Al_Zr defect near the interface between amorphous ZrO2 and the amorphous Al2O3 beneath it, interface 1, depth 1.3 Å into a-ZrO2, 7 oxygen neighbors; TASK (remark: one site in one model; a metastable level in HSE06; involves a charge at which the stack's own anions bond to each other; not converged with the cell's size; the same calculation in HSE06 missed its lab check); (+1/0) charge transition level above the a-ZrO2 VBM: 1.52 eV
O vacancy with 2 added H atoms near the amorphous ZrO2/amorphous SiO2 interface, depth in a-ZrO2 = 0.3 Å, relative to interface 1; HSE06 (remark: one site in one model; a metastable level; the glass itself may hold the carrier; this method missed its lab check); (+2/+1) charge transition level above the a-ZrO2 VBM: 4.38 eV; (0/-1) charge transition level above the a-ZrO2 VBM: 4.59 eV; (-1/-2) charge transition level above the a-ZrO2 VBM: 4.30 eV